{"formula": "the reaction Ru(acac)2(CO)2* → Ru(acac)(CO)2* + acac* on Ru(0001) precovered with 1.3 acac per nm²", "case": "1.59 nm² cell, acac: acetylacetonate", "xc": "rev-vdW-DF2", "remark": "the barrier may be too high, as the path starts above the reactants' lowest state; the saddle is mainly another motion than the bond's breaking", "Ru-O distance in the transition state (breaking bond) [Å]": 2.20, "magnitude of the transition state's imaginary frequency (rigid slab) [cm-1]": 98, "net Bader charge on the adsorbate in the transition state [e]": -1.45, "zero-point correction to the forward barrier [eV]": -0.05}